{"compound": "Zr2Mn4Ga3C3", "space_group": "C2/c", "method": "r²SCAN", "4d-projected local density of states at the Fermi level per eV per zirconium atom": 0.43, "3d-projected local density of states at the Fermi level per eV per manganese atom": 0.57, "4s-projected local density of states at the Fermi level per eV per gallium atom": 0.025, "4p-projected local density of states at the Fermi level per eV per gallium atom": 0.12, "2p-projected local density of states at the Fermi level per eV per carbon atom": 0.11}
{"compound": "Ba3Zn2Sb4", "space_group": "C2/m", "method": "r²SCAN+rVV10", "5d-projected local density of states at the Fermi level per eV per barium atom": 0.19, "3d-projected local density of states at the Fermi level per eV per zinc atom": 0.007, "5s-projected local density of states at the Fermi level per eV per antimony atom": 0.032, "5p-projected local density of states at the Fermi level per eV per antimony atom": 0.40}
{"compound": "MgCuAg2", "space_group": "Fm-3m", "method": "r²SCAN", "3d-projected local density of states at the Fermi level per eV per copper atom": 0.079, "4d-projected local density of states at the Fermi level per eV per silver atom": 0.035}
{"compound": "Y2Ge", "space_group": "Cmcm", "method": "r²SCAN", "4d-projected local density of states at the Fermi level per eV per yttrium atom": 0.34, "4s-projected local density of states at the Fermi level per eV per germanium atom": 0.006, "4p-projected local density of states at the Fermi level per eV per germanium atom": 0.047}